First-principles data

* InGaZnO$_{4}$ (amorphous, quench rate = 270 K/ps), In atom (bonded to 5 O; 3.52 Å from the defect) at an O vacancy holding one H (charge -1; as H on metal; the missing O was bonded to 2 In and 2 Zn; nearest metals Zn at 1.9 Å, In at 2.0 Å, In at 2.5 Å, Zn at 2.8 Å and In at 3.5 Å): r2SCAN (remark: not checked against measurements; a learned potential made the glass; metals trap two of the electrons, and in HSE06 such forms are almost never as stable as charge +1; includes a lasting rearrangement of the glass; without the cell's charged background, about 0.2 eV higher per unit of positive charge; with the core hole its sign may differ) initial-state indium 1s core-electron binding energy minus its mean value in the film without defects 0.04 eV, initial-state In 1s core-level shift (CLS) from the same atom's binding energy in the pristine structure -0.10 eV
* indium gallium oxide (amorphous, 3 In per 1 Ga), In atom (with a share of the trapped electrons; neighbours O at 2.19, 2.20, 2.25, 2.27 and 2.29 Å; nearest metal In at 3.04 Å; 1.97 Å from the defect) at an O vacancy (charge 0; the missing O was bonded to 3 In; nearest metals In at 1.7 Å, In at 2.0 Å, In at 2.1 Å, In at 3.7 Å and In at 3.7 Å): r2SCAN (remark: not checked against measurements; a learned potential made the glass; the structure isn't a minimum in HSE06; it may ionize in a larger cell; with the core hole its sign may differ) initial-state indium 1s core-electron binding energy minus its mean value in the film without defects 0.38 eV, initial-state In 1s core-level shift (CLS) from the same atom's binding energy in the pristine structure 0.55 eV
* amorphous In-Ga-Zn oxide (In:Ga:Zn = 5:1:3), In atom (bonded to 6 O; 3.23 Å from the defect) at interstitial H (charge -1; as H on metal; nearest metals In at 1.8 Å, In at 2.1 Å, Zn at 2.3 Å, In at 3.2 Å and In at 3.3 Å): r2SCAN (remark: not checked against measurements; a learned potential made the glass; usually not the lowest form at this charge; includes a lasting rearrangement of the glass; without the cell's charged background, about 0.2 eV higher per unit of positive charge; with the core hole its sign may differ) initial-state indium 1s core-electron binding energy minus its mean value in the film without defects 0.24 eV, initial-state In 1s core-level shift (CLS) from the same atom's binding energy in the pristine structure 0.03 eV
* indium zinc oxide (amorphous, 1 In per 1 Zn), In atom (bonded to 5 O; to 6 O without the defect; 2.44 Å from the defect) at an O vacancy holding one H (charge +1; as H on metal; the missing O was bonded to 1 In and 3 Zn; nearest metals Zn at 1.9 Å, Zn at 2.0 Å, Zn at 2.2 Å, In at 2.4 Å and Zn at 3.0 Å): r2SCAN (remark: not checked against measurements; a learned potential made the glass; without the cell's charged background, about 0.2 eV higher per unit of positive charge; with the core hole its sign may differ) initial-state indium 1s core-electron binding energy minus its mean value in the film without defects -0.12 eV, initial-state In 1s core-level shift (CLS) from the same atom's binding energy in the pristine structure 0.20 eV